- diamond cubic Si in Fd-3m, interstitial vanadium (V, which isn't a vacancy), charge +2, spin 3/2, about Td symmetry, nucleus: Si with 4 Si at 2.35 to 2.36 Å, 4.53 Å from the atom with the most spin, mean of 12 alike: HSE06 (remark: the isotropic part lacks core polarization) isotropic ²⁹Si hyperfine parameter A_iso 0.52 MHz, A_dip(²⁹Si) (A∥ = A_iso + 2A_dip) 0.15 MHz